Computed values

At the r2SCAN+rVV10 + harmonic transition-state theory on rescaled r2SCAN geometries and vibrations level, interstitial O diffusion in MoSi2 in I4/mmm (along the fastest axis, which lies in the (001) plane, O2 pressure of 1 bar, dilute-solution approximation, ignoring compound phases) (remark: not checked against measurements) shows a log10 permeability in atoms/(m·s) at 100 °C of -8.8, a log10 permeability in atoms/(m·s) at 400 °C of 3.3 and a log10 permeability in atoms/(m·s) at 800 °C of 9.0.